Calculations on the (100) surface of HfTi2SiO8 (space group Imm2) (9.6 Å film) with N12-SX yield a calculated band gap of 2.83 eV. With HSEsol, we obtain for a sheet of HfTaSe2Te2 (space group P2/m) (2 layers) a calculated band gap of 0.00 eV.